Relaxed structures from a DFT study of these cases:
- B on C's site with added H near the interface of SiO2 on the polar faces of 4H-SiC
- B on C's site near the interface of SiO2 on the polar faces of 4H-SiC

They can include metastable forms and reference structures, such as a clean host or a free molecule. Learned potentials proposed many of the starting structures, and made any amorphous part.

A periodic cell (BC90H9O63Si120, charge +1, net moment 1 μB), relaxed in r2SCAN:
283
Lattice="11.0972 0 0 -0.4268 11.089 0 -0.8096 0.6209 25.9901" pbc="T T T"
C 4.064 4.63 0.497
C 4.933 1.63 0.637
C 3.174 7.619 0.615
C 10.855 0.105 0.749
C 7.965 1.035 0.721
C 1.889 2.377 0.749
C 0.974 5.296 0.714
C 6.162 6.857 0.687
C 8.28 9.02 0.688
C 2.32 10.554 0.744
C 10.017 3.045 0.773
C 7.036 3.884 0.763
C 9.187 6.062 0.8
C 0.186 8.283 0.788
C 5.306 9.81 0.77
Si 3.629 2.894 1.218
Si 2.756 5.848 1.153
Si 7.038 10.314 1.249
Si 6.599 2.169 1.328
Si 5.742 5.125 1.276
Si 7.857 7.315 1.335
Si 4.881 8.078 1.314
Si 1.898 8.812 1.323
Si 4.035 11.037 1.343
Si 1.462 0.655 1.361
Si 0.608 3.575 1.367
Si 8.741 4.313 1.37
Si -0.223 6.581 1.418
Si 9.986 9.493 1.359
Si 9.638 1.358 1.476
C 2.752 5.838 3.118
C 1.473 0.663 3.248
C 6.6 2.146 3.222
C 3.623 2.893 3.156
C 8.739 4.354 3.247
C 5.732 5.106 3.184
C 7.879 7.314 3.223
C 4.883 8.064 3.202
C 1.906 8.799 3.216
C 10.004 9.516 3.247
C 7.039 10.304 3.176
C 4.038 11.028 3.228
C 9.608 1.381 3.315
C 0.623 3.605 3.253
C -0.219 6.568 3.276
Si 6.178 0.42 3.836
Si 3.188 1.172 3.837
Si 5.316 3.382 3.822
Si 2.344 4.121 3.808
Si 7.442 5.59 3.838
Si 4.451 6.335 3.806
Si 1.497 7.068 3.834
Si 6.595 8.565 3.819
Si 3.608 9.295 3.84
Si 0.215 1.891 3.904
Si 8.309 2.629 3.865
Si 10.447 4.842 3.874
Si 9.584 7.8 3.873
Si 0.622 10.021 3.863
Si 8.73 10.746 3.881
C 6.178 0.408 5.735
C 8.312 2.631 5.748
C 5.323 3.373 5.737
C 2.349 4.118 5.738
C 7.443 5.592 5.738
C 4.455 6.335 5.719
C 1.491 7.071 5.736
C 6.592 8.56 5.727
C 3.608 9.287 5.737
C 3.192 1.163 5.755
C 0.208 1.895 5.785
C 10.444 4.85 5.759
C 9.586 7.806 5.762
C 0.625 10.028 5.766
C 8.729 10.752 5.769
Si 6.609 2.129 6.334
Si 5.733 5.109 6.349
Si 4.045 11.002 6.346
Si 1.484 0.665 6.392
Si 9.587 1.392 6.37
Si 3.628 2.88 6.351
Si 0.634 3.629 6.369
Si 8.73 4.36 6.359
Si 2.761 5.849 6.369
Si -0.217 6.578 6.362
Si 7.867 7.324 6.354
Si 4.887 8.058 6.354
Si 1.908 8.795 6.376
Si 10.013 9.529 6.389
Si 7.022 10.27 6.381
C 6.635 2.124 8.212
C 8.72 4.362 8.243
C 5.721 5.109 8.243
C -0.219 6.589 8.244
C 7.862 7.332 8.236
C 4.04 10.965 8.236
C 1.484 0.678 8.291
C 9.594 1.394 8.251
C 3.511 2.988 8.266
C 0.611 3.648 8.254
C 2.737 5.878 8.273
C 4.886 8.046 8.258
C 1.903 8.809 8.273
C 10.013 9.538 8.28
C 7.02 10.275 8.284
Si 6.993 3.861 8.845
Si 9.16 6.118 8.83
Si 7.916 0.904 8.915
Si 5.114 1.426 8.941
Si 1.828 2.415 8.93
Si 10.019 3.116 8.854
Si 4.017 4.699 8.922
Si 1.039 5.362 8.916
Si 6.17 6.829 8.893
Si 3.18 7.587 8.921
Si 0.195 8.305 8.904
Si 8.302 9.043 8.907
Si 5.325 9.741 8.922
Si 2.328 10.523 8.923
Si -0.659 11.263 8.911
H 3.969 2.582 9.222
C 10.049 3.103 10.72
C 7.008 3.878 10.694
C 9.163 6.134 10.682
C 7.891 0.927 10.828
C 1.895 2.419 10.836
C 4.031 4.635 10.83
C 1.046 5.351 10.829
C 6.166 6.833 10.792
C 3.185 7.576 10.83
C 0.181 8.296 10.797
C 8.29 9.053 10.803
C 5.308 9.763 10.828
C 2.298 10.499 10.809
C -0.67 11.279 10.805
B 4.89 1.631 10.871
Si 8.74 4.382 11.125
Si 1.467 0.677 11.429
Si 5.773 5.105 11.411
Si -0.267 6.574 11.416
Si 7.878 7.31 11.405
Si 1.873 8.793 11.44
Si 10.006 9.549 11.413
Si 9.594 1.437 11.477
Si 6.655 2.219 11.504
Si 0.59 3.642 11.484
Si 2.748 5.864 11.482
Si 4.894 8.053 11.486
Si 7.01 10.288 11.456
Si 3.979 10.948 11.529
Si 3.566 2.953 11.583
C 8.741 4.345 12.85
C 1.476 0.684 13.281
C 5.814 5.085 13.289
C -0.29 6.543 13.316
C 7.897 7.279 13.299
C 1.869 8.799 13.313
C 10.011 9.567 13.28
C 7.014 10.287 13.341
C 9.585 1.46 13.448
C 6.636 2.189 13.431
C 0.561 3.635 13.428
C 2.776 5.866 13.383
C 4.913 8.056 13.424
C 4.007 10.961 13.445
C 3.572 2.938 13.515
Si 7.636 5.449 13.825
Si 8.364 2.893 13.926
Si 10.193 4.808 13.882
Si 1.411 7.082 13.928
Si 9.59 7.826 13.871
Si 0.611 10.051 13.91
Si 6.163 0.429 13.99
Si 3.16 1.145 13.996
Si 0.225 1.88 14.018
Si 5.353 3.423 14.004
Si 4.55 6.304 13.952
Si 6.656 8.533 13.985
Si 8.723 10.783 13.952
Si 2.232 4.211 14.089
Si 3.546 9.209 14.072
C 8.726 4.428 15.179
H 1.249 7.149 15.374
O 9.531 7.958 15.5
O 6.048 0.433 15.603
O 2.951 1.031 15.623
O 5.518 3.639 15.629
O 4.782 6.167 15.578
O 6.982 8.571 15.614
O 0.662 10.224 15.553
O 8.726 10.527 15.581
O 0.43 1.672 15.673
O 1.957 4.5 15.693
O 3.308 8.922 15.678
Si 8.478 9.018 16.159
Si 1.524 0.552 16.255
H 8.707 4.474 16.264
Si 5.174 4.924 16.56
H 10.405 1.787 17.126
Si 2.377 5.135 17.139
O 2.423 6.749 17.131
Si 6.218 0.746 17.169
Si 3.068 8.241 17.151
O 7.447 1.782 17.319
O 3.86 4.565 17.426
O 6.259 5.3 17.687
O 8.746 8.967 17.724
O 4.882 1.455 17.765
O 4.537 8.172 17.805
O 6.076 10.4 17.879
O 1.216 11.513 17.851
O 10.009 1.536 17.971
O 2.084 9.115 18.089
Si 8.596 2.159 18.396
O 1.482 4.571 18.358
O 8.71 3.782 18.518
O 8.944 6.487 18.707
Si 5.571 9.064 18.657
Si 8.384 7.99 18.96
Si 1.469 10.333 18.966
O 6.772 8.065 19.065
Si 4.554 2.215 19.166
O 2.99 2.596 19.293
Si 5.88 5.044 19.287
O 5.486 3.486 19.426
Si 8.701 5.081 19.492
Si 1.876 3.69 19.679
O 0.049 10.023 19.656
O 8.143 1.456 19.783
H 4.827 5.933 19.767
O 4.836 9.554 19.993
O 0.525 2.979 20.222
O 7.232 5.232 20.157
O 2.493 10.676 20.194
O 4.966 1.162 20.312
O 9.039 8.592 20.294
O 9.81 4.87 20.64
Si 4.048 10.765 20.69
Si 10.082 9.701 20.829
O 2.432 4.645 20.895
Si 8.658 1.173 21.284
Si -0.523 3.603 21.306
O 9.246 10.997 21.319
O 9.503 2.487 21.736
O 1.053 6.706 21.75
O -0.23 9.039 22.082
O 7.343 0.931 22.217
Si 1.644 5.254 22.181
O 4.513 10.661 22.24
O 0.4 4.229 22.508
Si 0.194 7.645 22.752
Si 5.62 11.519 23.072
O 9.965 6.8 23.194
O 2.526 5.523 23.514
O 5.224 1.569 23.839
O 1.139 7.918 24.047
O 8.832 4.461 24.092
O 4.101 3.699 24.214
O 9.775 2.031 24.31
O 5.086 5.982 24.305
O 3.94 8.175 24.259
O 6.683 8.24 24.266
O 2.397 10.113 24.326
O 8.711 10.372 24.322
O 6.161 10.649 24.311
O 0.002 11.228 24.321
O 2.618 1.582 24.358
Si 9.593 5.877 24.458
Si 3.68 5.176 24.597
Si 4.071 2.204 24.74
Si 5.326 7.508 24.805
Si 2.445 8.556 24.752
Si 7.321 9.664 24.822
Si 1.502 11.313 24.888
Si 9.637 11.621 24.871
Si 8.804 3.12 25.031
O 7.453 2.136 25.315
O -0.092 5.658 25.277
O 8.555 6.767 25.344
H 0.999 3.011 25.643
H 6.257 4.494 25.658
H -0.645 8.857 25.682
H 4.463 10.441 25.667

A periodic cell (BC90H9O63Si120, charge +1, net moment 1 μB), relaxed in r2SCAN:
283
Lattice="11.0972 0 0 -0.4268 11.089 0 -0.8096 0.6209 25.9901" pbc="T T T"
C 4.061 4.636 0.493
C 4.929 1.635 0.634
C 3.171 7.626 0.613
C 10.85 0.11 0.747
C 7.961 1.04 0.718
C 1.884 2.382 0.743
C 0.97 5.3 0.71
C 6.159 6.863 0.685
C 8.277 9.025 0.688
C 2.316 10.56 0.741
C 10.012 3.05 0.769
C 7.032 3.889 0.761
C 9.184 6.065 0.798
C 0.183 8.288 0.787
C 5.303 9.816 0.768
Si 3.624 2.9 1.216
Si 2.754 5.856 1.152
Si 7.033 10.32 1.25
Si 6.594 2.175 1.327
Si 5.737 5.131 1.276
Si 7.853 7.322 1.336
Si 4.877 8.085 1.315
Si 1.895 8.819 1.324
Si 4.031 11.043 1.342
Si 1.458 0.66 1.359
Si 0.602 3.578 1.364
Si 8.737 4.317 1.371
Si -0.226 6.587 1.42
Si 9.982 9.499 1.361
Si 9.633 1.363 1.476
C 3.619 2.9 3.148
C 2.75 5.845 3.111
C 1.468 0.668 3.244
C 6.596 2.151 3.218
C 0.617 3.609 3.246
C 8.736 4.358 3.246
C 5.729 5.113 3.18
C 7.876 7.319 3.222
C 4.879 8.071 3.202
C 1.904 8.805 3.216
C 10.001 9.52 3.247
C 7.036 10.31 3.175
C 4.034 11.035 3.225
C 9.604 1.386 3.314
C -0.221 6.572 3.275
Si 6.172 0.428 3.838
Si 3.183 1.179 3.835
Si 5.31 3.389 3.82
Si 2.338 4.129 3.8
Si 7.438 5.595 3.839
Si 4.448 6.341 3.808
Si 1.497 7.074 3.836
Si 6.591 8.571 3.821
Si 3.606 9.304 3.844
Si 0.211 1.895 3.904
Si 8.303 2.634 3.866
Si 10.445 4.845 3.875
Si 9.581 7.805 3.875
Si 0.619 10.027 3.865
Si 8.726 10.751 3.882
C 6.173 0.417 5.735
C 3.184 1.174 5.742
C 8.308 2.635 5.748
C 5.315 3.383 5.725
C 2.338 4.132 5.715
C 7.442 5.596 5.737
C 4.454 6.343 5.719
C 1.492 7.075 5.737
C 6.59 8.565 5.727
C 3.606 9.298 5.74
C 0.205 1.898 5.784
C 10.444 4.851 5.758
C 9.585 7.808 5.762
C 0.623 10.031 5.766
C 8.725 10.755 5.769
Si 6.6 2.142 6.337
Si 5.73 5.112 6.35
Si 1.485 0.669 6.393
Si 9.584 1.396 6.373
Si 3.608 2.902 6.352
Si 0.64 3.63 6.369
Si 8.731 4.363 6.359
Si 2.762 5.846 6.371
Si -0.216 6.579 6.362
Si 7.865 7.328 6.354
Si 4.884 8.067 6.361
Si 1.908 8.798 6.377
Si 10.012 9.532 6.39
Si 7.016 10.278 6.383
Si 4.037 11.018 6.355
C 6.617 2.142 8.219
C 8.736 4.364 8.242
C 5.725 5.115 8.242
C -0.212 6.584 8.244
C 7.861 7.335 8.236
C 4.038 11.022 8.248
C 1.485 0.672 8.293
C 9.585 1.394 8.251
C 3.605 2.907 8.253
C 0.646 3.632 8.255
C 2.756 5.847 8.277
C 4.884 8.069 8.265
C 1.906 8.797 8.275
C 10.011 9.538 8.28
C 7.013 10.282 8.283
Si 4.914 1.688 8.798
Si 7.003 3.869 8.832
Si 9.164 6.118 8.827
Si 7.887 0.915 8.907
Si 1.912 2.405 8.924
Si 10.04 3.109 8.85
Si 4.032 4.617 8.92
Si 1.052 5.349 8.913
Si 6.164 6.835 8.889
Si 3.187 7.568 8.919
Si 0.196 8.301 8.903
Si 8.296 9.047 8.904
Si 5.307 9.79 8.919
Si 2.333 10.516 8.912
Si -0.659 11.266 8.909
H 4.215 0.923 10.21
C 10.042 3.098 10.716
C 6.988 3.854 10.687
C 9.155 6.124 10.679
C 7.903 0.911 10.82
C 1.881 2.417 10.837
C 4.021 4.636 10.834
C 1.042 5.346 10.827
C 6.162 6.827 10.79
C 3.182 7.573 10.83
C 0.178 8.29 10.797
C 8.289 9.046 10.802
C 5.305 9.774 10.838
C 2.31 10.496 10.823
C -0.666 11.272 10.804
B 4.845 1.661 10.897
Si 8.725 4.368 11.116
Si 1.465 0.675 11.431
Si 5.762 5.094 11.405
Si -0.273 6.564 11.414
Si 7.873 7.303 11.403
Si 1.869 8.786 11.442
Si 10.003 9.544 11.411
Si 9.595 1.427 11.468
Si 6.656 2.163 11.463
Si 0.58 3.635 11.478
Si 2.744 5.861 11.479
Si 4.891 8.048 11.484
Si 7.015 10.281 11.455
Si 3.528 2.969 11.576
Si 3.991 10.899 11.604
C 8.731 4.337 12.841
C 1.47 0.679 13.285
C 5.806 5.079 13.283
C -0.298 6.534 13.316
C 7.891 7.271 13.298
C 1.864 8.792 13.317
C 10.007 9.56 13.28
C 7.011 10.28 13.342
C 9.577 1.452 13.443
C 6.614 2.175 13.4
C 0.551 3.629 13.426
C 2.768 5.862 13.383
C 4.907 8.05 13.427
C 3.555 2.941 13.52
C 4.002 10.955 13.484
Si 7.626 5.439 13.819
Si 8.348 2.882 13.908
Si 10.181 4.797 13.878
Si 1.402 7.073 13.931
Si 9.583 7.818 13.871
Si 0.606 10.047 13.913
Si 6.167 0.426 13.998
Si 3.146 1.153 14.007
Si 0.215 1.876 14.018
Si 5.34 3.416 13.991
Si 4.542 6.295 13.95
Si 6.652 8.526 13.986
Si 8.72 10.777 13.951
Si 2.219 4.209 14.091
Si 3.537 9.193 14.088
C 8.707 4.412 15.169
H 1.241 7.144 15.377
O 9.525 7.952 15.5
O 6.062 0.44 15.609
O 2.94 1.035 15.632
O 5.52 3.626 15.617
O 4.776 6.154 15.575
O 6.977 8.568 15.615
O 0.657 10.219 15.556
O 8.724 10.522 15.581
O 0.417 1.665 15.674
O 1.936 4.502 15.694
O 3.299 8.909 15.69
Si 8.474 9.014 16.16
Si 1.513 0.549 16.259
H 8.686 4.454 16.255
Si 5.169 4.907 16.551
H 10.398 1.786 17.126
Si 2.371 5.124 17.139
O 2.421 6.739 17.142
Si 6.217 0.748 17.177
Si 3.062 8.231 17.164
O 7.443 1.786 17.33
O 3.853 4.544 17.414
O 6.252 5.286 17.68
O 8.742 8.966 17.724
O 4.877 1.454 17.767
O 4.532 8.168 17.813
O 6.069 10.399 17.884
O 1.209 11.507 17.854
O 10.007 1.536 17.975
O 2.077 9.107 18.099
Si 8.596 2.161 18.402
O 1.478 4.563 18.361
O 8.713 3.784 18.52
O 8.943 6.489 18.711
Si 5.567 9.062 18.662
Si 8.381 7.992 18.963
Si 1.463 10.33 18.971
O 6.769 8.063 19.067
Si 4.548 2.212 19.169
O 2.984 2.591 19.301
Si 5.874 5.04 19.282
O 5.479 3.483 19.43
Si 8.698 5.082 19.494
Si 1.871 3.686 19.684
O 0.043 10.024 19.66
O 8.142 1.46 19.788
H 4.821 5.931 19.755
O 4.832 9.55 20
O 0.519 2.979 20.229
O 7.225 5.232 20.153
O 2.489 10.674 20.197
O 4.965 1.158 20.312
O 9.033 8.595 20.297
O 9.804 4.873 20.646
Si 4.044 10.763 20.694
Si 10.076 9.704 20.833
O 2.427 4.644 20.897
Si 8.654 1.176 21.289
Si -0.528 3.606 21.312
O 9.242 11 21.325
O 9.497 2.49 21.742
O 1.048 6.709 21.749
O -0.235 9.042 22.085
O 7.338 0.933 22.22
Si 1.64 5.257 22.182
O 4.508 10.662 22.243
O 0.395 4.233 22.512
Si 0.191 7.648 22.752
Si 5.614 11.521 23.074
O 9.96 6.804 23.192
O 2.522 5.528 23.513
O 5.219 1.573 23.838
O 1.136 7.921 24.046
O 8.827 4.465 24.09
O 4.098 3.704 24.21
O 9.771 2.035 24.309
O 5.083 5.988 24.302
O 3.937 8.181 24.257
O 6.682 8.244 24.265
O 2.392 10.118 24.322
O 8.707 10.376 24.32
O 6.156 10.652 24.313
O -0.002 11.232 24.319
O 2.614 1.588 24.355
Si 9.588 5.881 24.455
Si 3.677 5.182 24.595
Si 4.066 2.209 24.738
Si 5.323 7.513 24.803
Si 2.442 8.562 24.75
Si 7.317 9.668 24.822
Si 1.498 11.319 24.885
Si 9.633 11.625 24.87
Si 8.798 3.124 25.029
O 7.448 2.139 25.313
O -0.097 5.667 25.275
O 8.552 6.771 25.344
H 0.993 3.014 25.637
H 6.254 4.5 25.656
H -0.647 8.861 25.682
H 4.46 10.446 25.666

A periodic cell (BC90H9O63Si120, charge +2), relaxed in r2SCAN:
283
Lattice="11.0972 0 0 -0.4268 11.089 0 -0.8096 0.6209 25.9901" pbc="T T T"
C 4.062 4.636 0.49
C 4.932 1.636 0.63
C 3.175 7.627 0.607
C 10.855 0.111 0.742
C 7.967 1.042 0.708
C 1.888 2.384 0.74
C 0.968 5.296 0.696
C 6.165 6.862 0.681
C 8.283 9.027 0.683
C 2.321 10.562 0.736
C 10.014 3.048 0.764
C 7.033 3.888 0.756
C 9.192 6.061 0.781
C 0.189 8.29 0.781
C 5.306 9.817 0.763
Si 3.626 2.903 1.215
Si 2.758 5.862 1.151
Si 7.033 10.324 1.247
Si 6.59 2.176 1.326
Si 5.737 5.133 1.275
Si 7.852 7.332 1.336
Si 4.88 8.088 1.312
Si 1.902 8.825 1.321
Si 4.033 11.046 1.34
Si 1.46 0.662 1.357
Si 0.601 3.576 1.365
Si 8.737 4.314 1.368
Si -0.222 6.599 1.421
Si 9.984 9.505 1.359
Si 9.637 1.364 1.475
C 3.624 2.897 3.146
C 2.753 5.842 3.108
C 1.474 0.668 3.241
C 6.602 2.148 3.215
C 0.623 3.608 3.244
C 8.741 4.357 3.242
C 5.734 5.11 3.178
C 7.883 7.317 3.218
C 4.885 8.069 3.198
C 1.909 8.805 3.212
C 10.007 9.521 3.243
C 7.041 10.31 3.172
C 4.04 11.033 3.223
C 9.609 1.386 3.312
C -0.216 6.571 3.27
Si 6.174 0.428 3.843
Si 3.187 1.179 3.839
Si 5.312 3.388 3.824
Si 2.344 4.127 3.805
Si 7.44 5.594 3.841
Si 4.451 6.341 3.808
Si 1.503 7.076 3.837
Si 6.593 8.574 3.823
Si 3.609 9.305 3.846
Si 0.215 1.896 3.905
Si 8.305 2.634 3.869
Si 10.448 4.844 3.876
Si 9.585 7.809 3.878
Si 0.624 10.029 3.866
Si 8.729 10.753 3.885
C 6.178 0.414 5.737
C 3.192 1.169 5.743
C 8.312 2.633 5.748
C 5.322 3.378 5.726
C 2.35 4.123 5.719
C 7.449 5.595 5.735
C 4.46 6.339 5.715
C 1.5 7.07 5.734
C 6.596 8.565 5.725
C 3.612 9.294 5.737
C 0.21 1.897 5.782
C 10.452 4.849 5.756
C 9.592 7.806 5.76
C 0.629 10.029 5.764
C 8.731 10.754 5.769
Si 1.492 0.667 6.395
Si 9.59 1.395 6.377
Si 6.604 2.138 6.353
Si 3.62 2.89 6.373
Si 0.649 3.627 6.374
Si 8.74 4.36 6.361
Si 5.737 5.107 6.352
Si 2.77 5.839 6.375
Si -0.207 6.576 6.364
Si 7.873 7.325 6.357
Si 4.891 8.061 6.361
Si 1.915 8.792 6.378
Si 10.019 9.531 6.393
Si 7.022 10.277 6.39
Si 4.043 11.014 6.366
C 6.611 2.134 8.226
C 8.743 4.363 8.24
C 5.732 5.112 8.239
C -0.205 6.583 8.242
C 7.867 7.336 8.235
C 1.488 0.674 8.288
C 9.589 1.396 8.252
C 3.626 2.882 8.272
C 0.655 3.63 8.257
C 2.766 5.839 8.276
C 4.891 8.06 8.258
C 1.91 8.792 8.271
C 10.016 9.539 8.279
C 7.018 10.284 8.287
C 4.037 10.999 8.251
Si 7.008 3.861 8.826
Si 9.173 6.119 8.828
Si 7.888 0.925 8.915
Si 4.916 1.628 8.885
Si 1.927 2.402 8.934
Si 10.051 3.109 8.854
Si 4.042 4.601 8.926
Si 1.062 5.347 8.915
Si 6.172 6.83 8.891
Si 3.195 7.562 8.918
Si 0.203 8.3 8.903
Si 8.302 9.05 8.907
Si 5.31 9.778 8.92
Si 2.337 10.515 8.904
Si -0.653 11.268 8.911
C 10.055 3.106 10.718
C 7.013 3.903 10.678
C 9.17 6.14 10.678
C 7.903 0.943 10.831
C 1.899 2.424 10.842
C 4.033 4.63 10.837
C 1.052 5.352 10.826
C 6.169 6.835 10.788
C 3.189 7.575 10.827
C 0.183 8.296 10.793
C 8.291 9.058 10.801
C 5.3 9.768 10.829
C 2.281 10.499 10.794
C -0.664 11.281 10.802
B 4.873 1.664 10.873
Si 8.752 4.391 11.121
Si 1.464 0.689 11.428
Si 5.765 5.112 11.41
Si -0.26 6.572 11.416
Si 7.879 7.314 11.404
Si 1.871 8.783 11.439
Si 10.008 9.553 11.413
Si 9.605 1.437 11.474
Si 6.732 2.269 11.502
Si 0.599 3.639 11.479
Si 2.757 5.858 11.478
Si 4.899 8.051 11.483
Si 7.014 10.293 11.456
Si 3.934 10.879 11.527
H 5.578 1.003 11.572
Si 3.563 2.95 11.59
C 8.749 4.34 12.845
C 1.481 0.683 13.28
C 5.822 5.085 13.286
C -0.284 6.542 13.315
C 7.904 7.277 13.296
C 1.874 8.797 13.31
C 10.016 9.566 13.277
C 7.02 10.288 13.34
C 9.593 1.459 13.447
C 6.648 2.197 13.426
C 0.567 3.635 13.425
C 2.782 5.866 13.382
C 4.919 8.055 13.421
C 4.006 10.958 13.437
C 3.574 2.941 13.53
Si 7.641 5.449 13.827
Si 8.373 2.896 13.937
Si 10.199 4.81 13.883
Si 1.415 7.081 13.932
Si 9.594 7.827 13.874
Si 0.614 10.054 13.913
Si 6.169 0.43 13.995
Si 3.159 1.15 14.001
Si 0.231 1.883 14.022
Si 5.355 3.428 14.009
Si 4.552 6.304 13.955
Si 6.66 8.534 13.987
Si 8.729 10.786 13.955
Si 2.232 4.214 14.097
Si 3.548 9.206 14.078
C 8.732 4.433 15.177
H 1.25 7.157 15.377
O 9.534 7.96 15.5
O 6.038 0.444 15.6
O 2.957 1.018 15.625
O 5.535 3.645 15.63
O 4.788 6.168 15.576
O 6.987 8.573 15.613
O 0.66 10.223 15.553
O 8.729 10.529 15.581
O 0.44 1.674 15.673
O 1.942 4.511 15.695
O 3.309 8.921 15.679
Si 8.483 9.02 16.164
Si 1.527 0.55 16.259
H 8.713 4.481 16.263
Si 5.177 4.926 16.564
H 10.418 1.806 17.141
Si 2.374 5.137 17.142
O 2.424 6.751 17.132
Si 6.219 0.751 17.171
Si 3.07 8.242 17.156
O 7.452 1.783 17.309
O 3.857 4.56 17.416
O 6.256 5.307 17.692
O 8.75 8.972 17.726
O 4.886 1.46 17.769
O 4.54 8.173 17.804
O 1.643 0.427 17.853
O 6.077 10.401 17.87
O 10.012 1.541 17.976
O 2.085 9.12 18.089
Si 8.596 2.165 18.392
O 1.481 4.574 18.362
O 8.708 3.788 18.511
O 8.945 6.491 18.703
Si 5.573 9.067 18.655
Si 8.385 7.993 18.962
Si 1.468 10.335 18.968
O 6.774 8.069 19.065
Si 4.556 2.22 19.17
O 2.99 2.598 19.295
Si 5.88 5.05 19.294
O 5.486 3.492 19.43
Si 8.701 5.085 19.488
Si 1.876 3.69 19.68
O 0.047 10.026 19.653
O 8.137 1.464 19.779
H 4.826 5.938 19.774
O 4.838 9.56 19.989
O 0.527 2.979 20.227
O 7.234 5.238 20.16
O 2.49 10.678 20.196
O 4.966 1.167 20.317
O 9.04 8.594 20.297
O 9.812 4.874 20.635
Si 4.046 10.768 20.686
Si 10.079 9.71 20.823
O 2.431 4.645 20.898
Si 8.655 1.18 21.277
Si -0.525 3.607 21.302
O 9.243 11.004 21.317
O 9.498 2.494 21.736
O 1.054 6.714 21.747
O -0.23 9.053 22.082
O 7.343 0.936 22.218
Si 1.639 5.259 22.176
O 4.509 10.661 22.238
O 0.391 4.24 22.51
Si 0.195 7.657 22.74
Si 5.618 11.52 23.062
O 9.963 6.813 23.184
O 2.517 5.527 23.516
O 5.226 1.567 23.841
O 1.136 7.927 24.043
O 8.825 4.469 24.089
O 4.109 3.706 24.21
O 9.77 2.034 24.305
O 5.087 5.988 24.302
O 3.943 8.184 24.254
O 6.694 8.237 24.268
O 2.402 10.123 24.322
O 8.715 10.372 24.319
O 6.158 10.648 24.306
O 0.003 11.233 24.315
O 2.614 1.595 24.354
Si 9.589 5.883 24.435
Si 3.679 5.182 24.584
Si 4.071 2.209 24.729
Si 2.446 8.564 24.738
Si 5.328 7.513 24.794
Si 7.321 9.669 24.812
Si 1.503 11.322 24.876
Si 9.637 11.624 24.859
Si 8.8 3.123 25.02
O 7.448 2.138 25.312
O -0.101 5.687 25.275
O 8.565 6.775 25.346
H 0.996 3.019 25.634
H 6.254 4.497 25.651
H -0.641 8.862 25.676
H 4.465 10.447 25.66
